DFT results

Within r2SCAN, wurtzite GaN with Zn on 25% of the cation sites and Sn on 25% of the cation sites (stress-free, one quasi-random Ga24Zn12Sn12N48 cell, uniform polarization reversal through the layered hexagonal structure) (remark: the same calculation in r2SCAN+rVV10 missed its lab check; real films switch at far lower fields) is found to have an intrinsic coercive field from the maximum slope of the switching path, forward of 29.1 MV/cm and an intrinsic coercive field from max. dE/dP along the path, backward switching of 29.1 MV/cm.
Titanium-vacancy-assisted migration of titanium-site platinum in CNTi2 [I4_1/amd, No. 141] (an ordered alloy) was studied in PBEsol on r2SCAN geometries (remark: the same calculation in r2SCAN missed its lab check), where its extrinsic diffusion activation energy (fixed vacancy concentration) equals 3.43 eV.
The point defect N(O) in tungsten trioxide [P2_1/c, No. 14] (on the 4e site with 2 W neighbours at a mean 1.97 Å) was studied in HSE06, where its distance between N and its nearest neighbor O in the +7 charge state equals 1.07 Å, its displacement of N from the lattice site in charge state +7 equals 1.45 Å, its distance between N and its nearest neighbor O in the +6 charge state equals 1.22 Å, its displacement of N from the lattice site in charge state +6 equals 1.75 Å, its distance between N and its nearest neighbor O in the +5 charge state equals 1.23 Å and its displacement of N from the lattice site in charge state +5 equals 1.76 Å.
interstitial C near the interface of amorphous Al2O3 on amorphous InGaZn4O7 (5.7 Å into the amorphous InGaZn4O7 from interface 2, bonded to 3 O at charge +4, bonded to 1 In + 2 O at charge +2) was studied in HSE06 (remark: one site in one model; includes a wider rearrangement of the stack; not converged with the cell's size; an unsure charge correction; its depth differs with its charge; this method missed its lab check), where its defect effective U parameter centered on charge state +3 equals -3.63 eV.
A Hf atom (in C6H18HfN3; bonded to 3 N, and to 3 O of the surface) of the adsorbed product of the step O-H* + Hf(NMe2)4 → O-Hf(NMe2)3* + HNMe2 on ZrO2(001) (monoclinic, hydroxylated, bridging OH at 7.5 nm⁻²) (coverage 0.93 per nm²) was studied in PBEsol ΔSCF on r2SCAN+rVV10 geometries (remark: its lab check passed, but had no case like this; its calibration, in a metal, may not carry over; the product may have lower forms; less sure for a transition metal in a compound), where its Hf 4f7/2 BE (vs. E_vac of the adsorbate-free surface, one-point calibration to experiment) equals 20.08 eV.
a Pca2_1 Hf0.5Zr0.5O2 (010) slab in vacuum (6 cation layers) (polar axis c, Hf and Zr in alternate planes, 2×1 cell, bare, doped with 2 Gd for Hf and 1 O vacancy per 53 Å² cell, dopants in the second cation layer) was studied in r2SCAN+rVV10 (remark: not checked against measurements; includes a move of the O vacancy to the surface), where its dopant solution energy (bixbyite Gd2O3 consumed, monoclinic HfO2 formed) equals -0.097 eV per Gd and its change in the vacuum level difference across the slab relative to the undoped slab (surface closer to the dopants minus surface farther away) equals -0.80 eV.
dual cation-doped m-Hf0.5Zr0.5O2 (P21/c) with Al on 3.12% and Gd on 3.12% of cation sites and charge-compensating vacancies on 1.56% of O sites (stress-free, one quasi-random Hf15Zr15AlGdO63 cell) was studied in r2SCAN+rVV10, where its tr(ε^S)/3 (static, relative) equals 18.5, its lowest principal static dielectric constant at constant strain equals 15.6, its intermediate principal value of the clamped static dielectric tensor equals 19.5 and its largest principal static dielectric constant at fixed strain equals 20.3.
Ar(i) diffusion in Al3Ru2 [I4/mmm, No. 139] (in the fastest direction, within the (001) plane, under 1 bar of Ar, as if the solution stayed dilute and no compound formed) was studied in r2SCAN+rVV10 + harmonic transition-state theory on rescaled r2SCAN geometries and vibrations (remark: not checked against measurements; the small cell strains the interstitial, raising its energy; the small cell strains the saddle, raising its energy; a lower path may have been missed), where its base-10 logarithm of the permeability in atoms per meter per second at 100 °C equals -144.2, its base-10 logarithm of the permeability in atoms per meter per second at 400 °C equals -73.3 and its base-10 logarithm of the permeability in atoms per meter per second at 800 °C equals -40.4.
the F-doped Σ9 (221)[1-10] symmetric tilt grain boundary in fcc Ir (substituting for Ir, 2.25 solute atoms per nm²) was studied in r2SCAN + Landauer transport (remark: this method missed its lab check on pure metals' clean boundaries; may not be converged), where its impurity-induced excess boundary resistance (resistance × area) equals 0.031 fΩ m², its Sharvin-corrected specific resistance equals 0.665 fΩ m², its average reflection probability R equals 56.6 % and its area-normalized Landauer conductance equals 0.8509 ×10¹⁵ S/m².
Within PBEsol, the band of the rock of CH3 bonded to Ga (mixed with the Ga-O stretch of OH bonded to Ga; the lower in wavenumber of 2 such; 2 modes per cell) at the reacting site before the step O-GaMe2* + H2O → O-GaMe(OH)* + CH4 (earlier: GaMe3 binds at O-H and loses Me as CH4) on a-InGaZnO4 surface at a coverage of 6.9 OH/nm² (1.2 nm² cell) (remark: not checked against measurements; one small patch, and a learned potential made the glass; noisy force constants) is found to have an infrared band strength per cell for out-of-plane polarisation of 0.3 km/mol.
Within r2SCAN + one-dimensional multiphonon theory with HSE06 coupling, the P(C)-C(i) associate in 4H-silicon carbide (on the quasi-cubic site of C, net spin 0 μB at charge +3 and 1 μB at charge +2, in a metastable form at charge +3) (remark: it has rearranged away from the named sites; the pair isn't bound at some charges; the carrier changes its orbital on the way; one vibration describes it poorly; one charge would lose its carrier to a band; the repulsion is overstated; such values missed their lab check badly, and real capture can be far faster) is found to have a direct multiphonon-emission cross section for valence-band hole capture at 300 K, q = +2 of 9.7e-23 cm².
the gas-phase insertion pathway from Ti(CH3)Cl3 + SiF2 to Ti(SiF2CH3)Cl3 was studied in ωB97X-D3(BJ), where its Ti···C distance for the cleaved bond in the product equals 3.68 Å, its Ti-C Mayer BO (cleaved bond, product) equals 0.03, its length of the new titanium–silicon bond in the reaction product equals 2.51 Å, its Mayer bond order of the new Ti-Si bond in the product equals 0.91, its length of the new silicon–carbon bond in the reaction product equals 1.85 Å and its Mayer bond order of the new Si-C bond in the product equals 1.15.
cyclo[CCCHCHCHCH] adsorbed on Si/Ti-terminated C54-TiSi2(131) (axes a < b < c) was studied in optB88-vdW//rev-vdW-DF2 (remark: the same calculation in rev-vdW-DF2 missed its lab check), where its formation energy w.r.t. CH4(g) + H2(g) equals 5.64 eV.
An O atom (bonded to 1 In and 3 Zn; 2.79 Å from the defect) at an O vacancy with one H 2.4 Å away (charge -1; as H on metal; the missing O was bonded to 1 In and 3 Zn; the metals nearest to the vacant site are In at 1.7 Å, Zn at 1.8 Å, Zn at 2.0 Å, Zn at 2.3 Å and In at 3.3 Å) in amorphous In-Zn oxide (In:Zn = 1:3) was studied in r2SCAN (remark: such values missed their lab check; a learned potential made the glass; it may ionize in a larger cell; metals trap two of the electrons, and in HSE06 such forms are almost never as stable as charge +1), where its NQCC C_Q for ¹⁷O equals 4.90 MHz and its η (EFG) equals 0.28.
Within optB88-vdW//rev-vdW-DF2, the reaction Al(C2H5)2(Cp)* → Al(C2H5)2* + (Cp)* on Al/Cu-terminated η2-CuAl(001) (axes b < c < a) (remark: this method puts whole depositions too far uphill; an adsorbate's ring lies on the surface, and has nearly left its metal) is found to have a ΔE of reaction with adsorbates at infinite separation of -0.30 eV.
An O atom (bonded to 4 In at 2.14 to 2.39 Å) in a-InZnO (In:Zn = 5:1) (defect-free, quenched sample 6) was studied in HSE06 on r2SCAN geometries (remark: such values missed their lab check; a learned potential made the glass), where its NQCC C_Q for ¹⁷O equals 2.22 MHz.